Simulation summary

short-circuited metal-ferroelectric-metal capacitor of P4mm PbTiO3(001) with SrO-terminated SrRuO3(001) as the metal, 21 cation planes thick, ending in TiO2, cubic perovskite SrRuO3 strained to fit the film, abrupt single-domain model, planes counted from the interface that the polarization points away from; r2SCAN+rVV10 (remark: not checked against measurements); density of states at the Fermi level in cation plane 1 0.011 per eV per cation; density of states at the Fermi level in cation plane 2 0.0022 per eV per cation; density of states at the Fermi level in cation plane 3 0.00023 per eV per cation; density of states at the Fermi level in cation plane 4 7.6e-05 per eV per cation; density of states at the Fermi level in cation plane 5 1.1e-05 per eV per cation; density of states at the Fermi level in cation plane 6 2.1e-06 per eV per cation
NiCp2 adsorbed on Ni/Si-terminated NiSi(010) (axes b < a < c); r2SCAN+rVV10//rev-vdW-DF2 (remark: the same calculation in rev-vdW-DF2 missed its lab check on binding energies); harmonic free energy of adsorption at 10 Pa (200 °C) -0.59 eV; harmonic free energy of adsorption at 10 Pa (300 °C) -0.29 eV; harmonic free energy of adsorption at 10 Pa (400 °C) 0.01 eV
the reaction Si2H6* → 2 SiH3* on Ir(111) precovered with 7.8 Si per nm², 1.03 nm² cell; r2SCAN+rVV10//rev-vdW-DF2 (remark: not checked against measurements); reaction energy (each species adsorbed separately) -1.60 eV
corundum (Al2O3), iron atom occupying an aluminum lattice site (Fe_Al), charge 0, spin 5/2, about C3 symmetry, nucleus: Al with 6 O at 1.84 to 1.97 Å, 3.22 Å from the atom with the most spin, mean of 3 alike; hybrid DFT (HSE06) (remark: the isotropic part lacks core polarization); isotropic ²⁷Al hyperfine coupling a 0.87 MHz; axial ²⁷Al hyperfine coupling b (A∥ = a + 2b) 0.63 MHz
the aqueous equilibrium [HfCl4(H2O)2] + Cl⁻ ⇌ [HfCl5(H2O)]⁻ + H2O; ωB97M-V/SMD//B3LYP-D4 with no outer waters (remark: this method missed its lab check; the method's mean absolute error on like measurements is 8.1 log units); log10 of the binding constant at 25 °C 7.1; standard Gibbs energy of reaction at 25 °C -40.7 kJ/mol
HF on the P-dimer-terminated InP(100)-(2×2) surface with one H on each dimer, not dissociated, surface concentration 0.72E14 cm-2; r2SCAN+rVV10; shortest nonbonded distance from adsorbate H to surface P 2.27 Å; largest change in F-H bond length on adsorption 0.020 Å
reaction Cu(hfac)2* → Cu(CF3C(O)CC(CF3)O)(hfac)* + H* on Al-terminated θ-CuAl2(001) precovered with 3.8 C2H5 per nm², 1.83 nm² cell, hfac: hexafluoroacetylacetonate; rev-vdW-DF2 (remark: this method missed its lab check on clean surfaces' barriers; the barrier may be too high, as the path starts above the reactants' lowest state; the layer rearranges into a higher form than its reference, and a lower one may exist; it binds differently on the clean surface); energy of the transition state less that on the clean surface, both relative to the gas 1.92 eV
uncovered (111) face of copper, surface Cu atom (bonded to 9 Cu, and to Si of the adsorbate; level with the adsorbate-free surface's top heavy atom; Cu-Cu 2.50 to 2.59 Å, Cu-adsorbate Si 2.76 Å) beside reacted SiH3Cl (split into ClH2Si (on Cu) and H (on Cu)), coverage = 1.14/nm2; PBEsol ΔSCF on r2SCAN+rVV10 geometries (remark: its lab check passed, but had no case like this; other products may be lower); core-level Cu 2p3/2 binding energy (from the Fermi level, calibrated to one measured line) 932.61 eV; core-level Cu 2p3/2 binding-energy shift (relative to the substrate's own line) -0.20 eV
Si3Ti5 (P63/mcm), aluminum interstitial (Al_i); DFT (r2SCAN) (remark: not checked against measurements; it pushes an atom of Si off its site); solution energy (against bulk Al) 0.96 eV
one Pt-for-Si substitution 2.7 Å deep in IrSi(011) with Si termination, shortest axis b, longest axis c; rev-vdW-DF2; height of Pt above the clean surface's top atoms -2.37 Å; displacement of Pt from the lattice site 0.29 Å; distance from Pt to the nearest Si 2.53 Å; distance from Pt to the nearest Ir 2.62 Å; Bader charge of Pt -0.40 e; largest displacement of a host atom 0.59 Å
polar o-ZrO2 with 6.25% of the cations replaced by Ge, (111) film, -1% epitaxial strain, one Zr30Ge2O64 SQS supercell; DFT-LDA (remark: not checked against measurements); lattice constant a 5.214 Å; lattice constant b 4.971 Å; lattice constant c 4.996 Å
amorphous SiO2 with 4.1 OH per nm², Mo(CO)6 adsorbed on a full inhibitor layer of (dimethylamino)trimethylsilane (bound by SiMe3(NMe2) + H* → SiC3H9* + C2H7N; 2.8 per nm²), 1.45 nm² cell; rev-vdW-DF2//r2SCAN+rVV10 (remark: not checked against measurements; one patch of a glass that a learned potential made; the slab has a lower form); molecular adsorption energy (negative if bound) -0.46 eV
one Cu atom on free-standing monolayer graphene with a single C vacancy at 2% biaxial stretching, relaxed adsorption geometry; r2SCAN+rVV10; Bader charge of Cu 0.65 e; Hirshfeld moment of Cu 0.84 μB; net spin moment 3 μB; shortest Cu-C distance 1.85 Å
zincblende Al0.75Sc0.25N with 18.8% Zr and 6.25% charge-compensating vacancies on the cation sublattice, 0 GPa, Al24Sc12Zr9N48 quasirandom supercell, single configuration; DFT (PBEsol) (remark: not checked against measurements); lattice constant a 4.608 Å
reaction Mo(PhMe)2* + O* → Mo(cyclo[C(CH2)CHCHCHCHCH])(PhMe)* + OH* on Mo(110); harmonic transition-state theory on rev-vdW-DF2 (remark: this method missed its lab check on barriers); log10 of the forward rate constant in s⁻¹ (200 °C, per site at unit coverages) 0.6; log10 of the forward rate constant in s⁻¹ (300 °C, per site at unit coverages) 2.7; log10 of the forward rate constant in s⁻¹ (400 °C, per site at unit coverages) 4.2; log10 of the backward rate constant in s⁻¹ (300 °C, per site at unit coverages) -18.2
polar orthorhombic Pca2₁ Hf0.5Zr0.5O2 with an O vacancy at the 180° domain wall on (010), tetragonal pattern maintained, in-register polar layers, cation planes alternating along the c axis, defect charge +1, position (0.25, 0.75, 0.25) in nonpolar parent coordinates, O site with CN = 3, DW area per defect 53 Å²; LDA on r2SCAN+rVV10 geometries (remark: not checked against measurements; uncorrected for its images' field, which can attract the wall); size of its energy difference between the two domains 0.025 eV
uncovered (0001) face of ruthenium, surface Ru atom (bonded to 9 Ru, and to I of the adsorbate; level with the adsorbate-free surface's top heavy atom; one of 3 alike) beside intact adsorbed EtI, coverage = 0.99/nm2; r2SCAN+rVV10 (remark: at best metastable, as a reacted form is lower); shortest bond length Ru-Ru 2.59 Å; longest bond length Ru-Ru 2.76 Å; bond length Ru-I (to the adsorbate) 2.68 Å
the aqueous cleavage of the Si-Si bond of SiH2(OH)-Si(OH)3 (a cluster model of silicon) by HF, 3 further explicit waters, etchant at 1 mol/L, associative path; ωB97M-V/SMD//B3LYP-D4 (remark: this method missed its lab check); electronic energy of the product complex relative to the separated reactants -187.4 kJ/mol
CHCCHCC* → CCCHCC* + H* on Al/Rh-terminated RhAl(110); RPBE//rev-vdW-DF2 (remark: not checked against measurements); reaction energy (each species adsorbed separately) 0.32 eV
vapor-phase Al(SH) splitting into one aluminum atom and SH; PBE0-D3(BJ)//ωB97X-D3(BJ) (remark: not checked against measurements); bond dissociation energy at 0 K 3.83 eV
O vacancy near the interface of m-HfO2(001) on a-SiO2, within a-SiO2, 6.2 Å beyond interface 1, first shell of 2 Si; TASK (remark: one site in one model; a metastable level in HSE06; the same calculation in HSE06 missed its lab check); transition level above valence band of monoclinic HfO2 (+1/0) 0.86 eV
4H-CSi, defect pair of a boron atom occupying a silicon lattice site and the carbon self-interstitial (B_Si–C_i), 4H polytype, charge +1, Cs symmetry, local vibrational mode: the highest of 5, shared by the defect's B and C; HSE06 at r2SCAN's lattice; harmonic wavenumber 1397 cm-1
H2O adsorbed on hydroxylated monoclinic ZrO2(-111), with 4.5 bridging OH per nm², coverage 0.75 per nm², intact; r2SCAN+rVV10 (remark: a bond of the surface opens); deformation energy of the surface 0.39 eV; deformation energy of the adsorbate 0.14 eV; interaction energy of the deformed adsorbate and surface -1.76 eV; nonlocal dispersion term of the adsorption energy -0.11 eV; zero-point energy change on adsorption 0.10 eV; highest harmonic wavenumber of the adsorbate 3792 cm-1
wurtzite AlN (P63mc), iridium atom occupying an aluminum lattice site (Ir_Al); DD-RSH-CAM; emission width at 300 K (hole capture at charge -1) 0.63 eV
Sb substituting for Si at the (112)[1-10] symmetric tilt grain boundary in C11b MoSi2, substituting on the most open Si site, one solute atom per 0.82 nm²; DFT (r2SCAN) (remark: not checked against measurements); segregation energy from a substitutional site in bulk MoSi2 (negative if bound) -0.81 eV
the gas-phase dissociative electron attachment e⁻ + FeH2 → FeH + H⁻; PBE0-D3(BJ)//ωB97X-D3(BJ) (remark: not checked against measurements); thermochemical threshold energy at 0 K 2.18 eV
Pd2Sn (Pnma), DFT-r2SCAN optimised structure, b0 < a0 < c0; LAK; ballistic conductance per area (across the (111) plane) 0.566 ×10¹⁵ S/m²
HF/H3O⁺-mediated cleavage of the Hf–N bond in aqueous solution (oxidised hafnium nitride surface modelled as a Hf(OH)3-NH2 cluster), 3 additional explicit water molecules, 1 M preassociated etchant, incoming ligand binds to the metal first; ωB97M-V/SMD//B3LYP-D4 (remark: this method missed its lab check; includes the metal's uptake of water; the metal may hold too few waters); Gibbs energy of the reactant complex relative to the separated reactants (25 °C) -181.6 kJ/mol; Gibbs energy of the first transition state relative to the separated reactants (Hf-F forms, 25 °C) -142.6 kJ/mol; Gibbs energy of the intermediate relative to the separated reactants (with the bond whole and a new group other than water on the metal, 25 °C) -214.9 kJ/mol; Gibbs energy of the second transition state relative to the separated reactants (Hf-N breaks, 25 °C) -157.8 kJ/mol; Gibbs energy of the product complex relative to the separated reactants (25 °C) -226.2 kJ/mol
gaseous SiH2Br, name: bromosilyl radical; CCSD(T)//ωB97X-D3(BJ); adiabatic ionization energy 7.77 eV
bare Al(100) following hydrogen adsorption, 3.1 × 10¹⁴ cm⁻² H added, reaction 1/2 H2(g) → H(surface), 1.27 nm² slab cell; rev-vdW-DF2//r2SCAN+rVV10 (remark: r2SCAN+rVV10 missed its lab check); mean reaction energy (from zero up to this coverage) 0.04 eV; mean reaction energy (from 0.8 per nm² up to this coverage) 0.02 eV
gas-phase reaction AuMe(vtms) → AuMe + SiMe3(vinyl), vtms: vinyltrimethylsilane; a collision-limit estimate on ωB97M(2)//PBE0-D3(BJ) (remark: not checked against measurements); log10 of an upper bound on the high-pressure rate constant in s⁻¹ (200 °C) 2.8; log10 of an upper bound on the high-pressure rate constant in s⁻¹ (300 °C) 5.4; log10 of an upper bound on the high-pressure rate constant in s⁻¹ (400 °C) 7.2
gas-phase reaction RuOF → RuF + O; ωB97M-V//PBE0-D3(BJ) (remark: not checked against measurements; unsure, as CCSD(T) disagrees; a ground state's spin is unsure; spin-orbit coupling is treated only roughly); reaction enthalpy at 298 K 493.5 kJ/mol